| compound | symmetry | system | theory | remark | ²⁷Al isotropic hyperfine coupling constant [MHz] | ²⁷Al dipolar hyperfine coupling b (A∥ = a_iso + 2b) [MHz] |
|---|---|---|---|---|---|---|
| wurtzite AlN | P63mc | Be on Al's site next to C on N's site, charge +1, spin 1/2, about Cs symmetry, nucleus: Al with 3 N at 1.86 to 1.88 Å and 1 C at 1.94 Å, 1.94 Å from the atom with the most spin | r²SCAN on HSE06 geometries | this charge is never the stable one; the isotropic part lacks core polarization | -23.0 | -0.40 |